crystal & functional & remark & surface reaction energy ΔE, each adsorbate in its own cell [eV] \\
\hline
surface reaction CH$_2$CH(CH)O_ads → CH$_2$CH(C)O_ads + H_ads on single-crystal Mo(111) & optB88-vdW//rev-vdW-DF2 & not checked against measurements & -0.65 \\
Ru(CH$_3$)(CO)$_2$* dissociation into Ru(CO)$_2$* and CH$_3$* on Ru(0001) & RPBE//rev-vdW-DF2 & this method puts whole depositions too far uphill & -0.10 \\